Computed values

## D019 Ni3In, vanadium-on-In substitution, 16.7% V doping
DFT-PBEsol results
N(E) within ~0.4 eV of E_F: 1.181 states/eV per atom
total magnetic moment per cell: 0.000 Bohr magnetons
largest local spin magnetic moment μ_spin: 0.000 Bohr magnetons

## rhombohedral Ag3Ga2Al6 in R-3m, rhombohedral, In-on-Al substitution (In_Al) (next to 9 Al and 3 Ga), 1 of 24 replaced
DFT (LDA) results
remark: doubtful
N(E) within ~0.4 eV of E_F: 0.330 states/eV per atom

## monoclinic TaNbMoP3 in Cm, monoclinic, neutral Ta on the Mo site (Ta_Mo), simulation box of 36 atoms
HSE12s results
N(E) within ~0.4 eV of E_F: 0.297 states/eV per atom

## rhombohedral BiAs3 in R-3m, rhombohedral, neutral Bi vacancy (V_Bi), simulation box of 32 atoms
DFT-PBEsol results
N(E) within ~0.4 eV of E_F: 0.299 states/eV per atom